1. amorphous phase of In-Ga-Zn-O with 1:4:1 cation stoichiometry, O vacancy holding one H (charge 0; as H on metal; the missing O was bonded to 2 Ga; nearest metals Ga at 1.7 Å, Ga at 2.1 Å, Ga at 2.7 Å, Zn at 2.8 Å and Zn at 3.1 Å): DFT-r2SCAN (remark: not checked against measurements; a learned potential made the glass; it may ionize in a larger cell; this form is never the stable one in HSE06) standard deviation of the whole ESR pattern from In, Ga and H hyperfine splittings 70.8 mT, standard deviation of the whole ESR pattern from In, Ga and H hyperfine splittings (without the nucleus that adds most) 36.2 mT, participation ratio of the spin (as a share of a cell of about 170 atoms) 0.053
2. non-crystalline In-Ga oxide of metal composition In:Ga = 1:1, O vacancy holding one H (charge 0; as H on metal; the missing O was bonded to 1 In and 2 Ga; nearest metals In at 2.1 Å, Ga at 2.1 Å, Ga at 2.2 Å, Ga at 3.1 Å and In at 3.4 Å): DFT-r2SCAN (remark: not checked against measurements; a learned potential made the glass; this form is never the stable one in HSE06) standard deviation of the whole ESR pattern from In, Ga and H hyperfine splittings 612.7 mT, standard deviation of the whole ESR pattern from In, Ga and H hyperfine splittings (without the nucleus that adds most) 20.1 mT, participation ratio of the spin (as a share of a cell of about 180 atoms) 0.026
3. amorphous In-Zn oxide (In:Zn = 1:3), O vacancy holding one H (charge 0; as H on metal; the missing O was bonded to 2 In and 2 Zn; nearest metals In at 2.0 Å, Zn at 2.1 Å, Zn at 2.3 Å, In at 2.6 Å and Zn at 2.7 Å): HSE06 on r2SCAN geometries (remark: not checked against measurements; a learned potential made the glass; it may ionize in a larger cell; this form is never the stable one in HSE06) standard deviation of the whole ESR pattern from In, Ga and H hyperfine splittings 126.2 mT, standard deviation of the whole ESR pattern from In, Ga and H hyperfine splittings (without the nucleus that adds most) 12.1 mT, participation ratio of the spin (as a share of a cell of about 150 atoms) 0.069
4. non-crystalline Ga-Zn oxide of metal composition Ga:Zn = 1:1, O vacancy (charge +1; the missing O was bonded to 2 Ga and 1 Zn; nearest metals Ga at 1.6 Å, Ga at 2.0 Å, Zn at 2.4 Å, Zn at 3.1 Å and Zn at 3.2 Å): LAK on r2SCAN geometries (remark: not checked against measurements; a learned potential made the glass; this form is never the stable one in HSE06) standard deviation of the whole ESR pattern from In, Ga and H hyperfine splittings 69.6 mT, standard deviation of the whole ESR pattern from In, Ga and H hyperfine splittings (without the nucleus that adds most) 2.4 mT, participation ratio of the spin (as a share of a cell of about 160 atoms) 0.042